Simulation summary

formula; system; functional; remark; result
unpassivated GaAs(110) surface; reaction MoO2Cl2 → MoO2Cl* + Cl* (dissociative adsorption), 1.35 nm² surface cell; r2SCAN+rVV10; -; "length of the newly formed Mo-As bond in the product 2.46 Å; length of the newly formed Cl-Ga bond in the product 2.18 Å"
pristine AlN (10-10) facet; "surface Al atom (bonded to 3 N, and to F of the adsorbate; 0.2 Å below the adsorbate-free surface's top heavy atom; one of 2 alike) beside intact adsorbed SiF4, adsorbate coverage of 1.08 per nm²"; HSE06 ΔSCF on r2SCAN+rVV10 geometries; "its lab check passed, but had no case like this; its calibration, in a metal, may not carry over; at best metastable, as a reacted form is lower"; Al 2p3/2 binding energy (referenced to the vacuum level of the adsorbate-free surface, calibrated to one measured line) 78.37 eV
dissociation of adsorbed C2H6 into adsorbed C2H5 and H on Cu(111); -; harmonic transition-state theory on r2SCAN+rVV10//rev-vdW-DF2; the same calculation in rev-vdW-DF2 missed its lab check on barriers; "log10 k_fwd (s⁻¹) at 200 °C -1.8; log10 k_fwd (s⁻¹) at 300 °C 0.4; log10 k_fwd (s⁻¹) at 400 °C 2.0; log10 of the reverse rate coefficient in s⁻¹ per surface site at 300 °C, for unit coverages of the reacting species 7.0; log₁₀ of the surface reaction probability per collision from the gas phase at 300 °C -10.9"
TiO2:Y (rutile, 2 Y_Ti + 1 V_O in 8 f.u.); lowest-energy config. found, (110) film strained to match RuO2, s.g. Cm; PBEsol; "not checked against measurements; the rutile cell is partly reconstructed; for one orientation of the dopants"; "deformation energy vs. the unstressed lattice 66.5 meV per formula unit; avg. in-plane stress (tensile +, compressive −) -2.2 GPa; in-plane misfit strain from the basal lattice constant (tensile positive) -5.93 %; in-plane strain ε∥ applied via c (> 0 for tension) -0.85 %"